When Ge4As7N (R3) (constrained to the Si4As7N lattice) is calculated with r²SCAN, the lowest Γ-point phonon frequency excluding acoustic modes (imaginary reported as negative) is 48.67 cm⁻¹. We ran r²SCAN on Hg2GeO4 (Fddd) and found that its lowest Γ-point phonon frequency excluding acoustic modes (imaginary reported as negative) is 48.71 cm⁻¹, its mean κ_lat (T = 300 K) is 2.752 W/m·K and its direction-averaged lattice contribution to the thermal conductivity at 300 K with every element isotopically pure is 2.762 W/m·K. We ran HISS+SOC on BiLiH6 (P312) and found that its lowest Γ-point phonon frequency excluding acoustic modes (imaginary reported as negative) is 220.1 cm⁻¹. We ran r²SCAN on Ba3In2O6 (I4/mmm) and found that its lowest Γ-point phonon frequency excluding acoustic modes (imaginary reported as negative) is 59.92 cm⁻¹. We ran GGA-PBEsol on Rh2LaSiAs (I4mm) and found that its lowest Γ-point phonon frequency excluding acoustic modes (imaginary reported as negative) is 124.8 cm⁻¹, its e-ph resistivity at 300 K (I ∥ ab) is 48.44 uOhm cm, its 300 K lattice-scattering resistivity along c is 23.27 uOhm cm, its EPC constant λ is 0.476 and its electron MFP at 300 K is 5.412 nm. We ran GGA-PBEsol on tungstic oxide (WO3) (Pbcn) ([100] axis strained uniaxially by -1%) and found that its lowest Γ-point phonon frequency excluding acoustic modes (imaginary reported as negative) is 31.86 cm⁻¹. When Hf3Ga5 (Pmmm) is calculated with HSE12, the lowest Γ-point phonon frequency excluding acoustic modes (imaginary reported as negative) is 89.63 cm⁻¹. When ordered W0.25Mo0.75S2 (P-6m2) (sheared by +2.25% between the [1-100] and [0001] axes) is calculated with HSE06+D3(BJ), the lowest Γ-point phonon frequency excluding acoustic modes (imaginary reported as negative) is 22.82 cm⁻¹. When Ca4Bi2O (I4/mmm) (+3% shear strain between [100] and [001]) is calculated with r²SCAN, the lowest Γ-point phonon frequency excluding acoustic modes (imaginary reported as negative) is 54.41 cm⁻¹, the mean high-frequency relative permittivity is 8.710 and the direction-averaged n(0) is 2.951. We ran r²SCAN on CsAu3S2 (P-3m1) and found that its lowest Γ-point phonon frequency excluding acoustic modes (imaginary reported as negative) is 41.77 cm⁻¹. We ran optB88-vdW on LaLi3Sb2 (P-3m1) and found that its lowest Γ-point phonon frequency excluding acoustic modes (imaginary reported as negative) is 87.95 cm⁻¹. We ran DFT-LDA on Ag2BaS2 (P-3m1) and found that its lowest Γ-point phonon frequency excluding acoustic modes (imaginary reported as negative) is 52.32 cm⁻¹. We ran DFT-LDA on H5NCl2 (Imm2) (under 4 GPa) and found that its lowest Γ-point phonon frequency excluding acoustic modes (imaginary reported as negative) is 120.8 cm⁻¹. When PtRu2Hf3 (P4/mmm) is calculated with PET-OMat-S (machine-learned potential), the lowest Γ-point phonon frequency excluding acoustic modes (imaginary reported as negative) is 54.50 cm⁻¹. We ran GGA-PBEsol on Rb3InH6 (Fm-3m) (on the lattice of Rb3RhH6) and found that its lowest Γ-point phonon frequency excluding acoustic modes (imaginary reported as negative) is -330.2 cm⁻¹, its mean high-frequency relative permittivity is 3.813, its direction-averaged n(0) is 1.953 and its birefringence (n_e − n_o) is 0.000. When WAlLuO6 (P312) is calculated with GGA-PBEsol, the lowest Γ-point phonon frequency excluding acoustic modes (imaginary reported as negative) is 121.5 cm⁻¹, the mean high-frequency relative permittivity is 4.710, the direction-averaged n(0) is 2.170 and the birefringence (n_e − n_o) is -0.096. We ran HSE on In2AlGaP2Sb2 (Cm) and found that its lowest Γ-point phonon frequency excluding acoustic modes (imaginary reported as negative) is 46.12 cm⁻¹. When Rh2MgCaC2 (Fmmm) is calculated with GGA-PBEsol, the lowest Γ-point phonon frequency excluding acoustic modes (imaginary reported as negative) is -35.14 cm⁻¹. We ran SevenNet-l3i5 (machine-learned potential) on AuIn2 (I4/mcm) (remark: doubtful: it relaxed to a cell whose proportions differ from the given one's by over 8%) and found that its lowest Γ-point phonon frequency excluding acoustic modes (imaginary reported as negative) is 24.91 cm⁻¹. When lithium gallium ditelluride (LiGaTe2) (R-3m) is calculated with HSE, the lowest Γ-point phonon frequency excluding acoustic modes (imaginary reported as negative) is 13.94 cm⁻¹. When stannite-type ZnCu2SiTe4 ([110] axis strained uniaxially by -0.75%) is calculated with PET-OMAD-S (machine-learned potential), the lowest Γ-point phonon frequency excluding acoustic modes (imaginary reported as negative) is 50.51 cm⁻¹. We ran MACE-MPA-0 (machine-learned potential) on SnPtPd2 (P4/mmm) (under biaxial strain of -3% in the (001) plane) and found that its lowest Γ-point phonon frequency excluding acoustic modes (imaginary reported as negative) is 90.30 cm⁻¹. When ZnPbSeTe (R3m) (constrained to the HgZnSeTe lattice) is calculated with SevenNet-l3i5+D3(BJ) (machine-learned potential), the lowest Γ-point phonon frequency excluding acoustic modes (imaginary reported as negative) is -41.56 cm⁻¹. We ran PET-OMAD-S (machine-learned potential) on Al2TaW (Cmmm) and found that its lowest Γ-point phonon frequency excluding acoustic modes (imaginary reported as negative) is 34.58 cm⁻¹. We ran r2SCAN+D3(BJ) on 1T-HfS2 (P-3m1) (+1.5% biaxial strain in the (0001) plane) and found that its lowest Γ-point phonon frequency excluding acoustic modes (imaginary reported as negative) is 154.8 cm⁻¹. We ran GGA-PBEsol on Cu3IrMg4 (P4/mmm) and found that its lowest Γ-point phonon frequency excluding acoustic modes (imaginary reported as negative) is 31.34 cm⁻¹, its e-ph resistivity at 300 K (I ∥ ab) is 8.789 uOhm cm, its 300 K lattice-scattering resistivity along c is 12.22 uOhm cm, its EPC constant λ is 0.323 and its electron MFP at 300 K is 11.72 nm. When HgYCsBr6 (P312) (under 3 GPa) is calculated with r2SCAN+D3(BJ), the lowest Γ-point phonon frequency excluding acoustic modes (imaginary reported as negative) is -34.40 cm⁻¹, the mean high-frequency relative permittivity is 3.583, the direction-averaged n(0) is 1.893 and the birefringence (n_e − n_o) is -0.077. We ran GGA-PBEsol on AgGa2Zn5 (I4/mmm) and found that its lowest Γ-point phonon frequency excluding acoustic modes (imaginary reported as negative) is 63.87 cm⁻¹. We ran MACE-MPA-0 (machine-learned potential) on Hg3Zn3S2Te4 (P3m1) and found that its lowest Γ-point phonon frequency excluding acoustic modes (imaginary reported as negative) is 18.12 cm⁻¹. When germanium carbide (GeC) (Imm2) is calculated with GFN1-xTB (tight binding), the lowest Γ-point phonon frequency excluding acoustic modes (imaginary reported as negative) is 148.2 cm⁻¹. When ordered HfGeSe0.5S0.5 (P4mm) is calculated with PET-OMAD-S (machine-learned potential), the lowest Γ-point phonon frequency excluding acoustic modes (imaginary reported as negative) is 87.21 cm⁻¹. We ran rVV10 on ordered Sn0.25Ge0.75O (P1) (under biaxial strain of +1.5% in the (001) plane) and found that its lowest Γ-point phonon frequency excluding acoustic modes (imaginary reported as negative) is 84.55 cm⁻¹.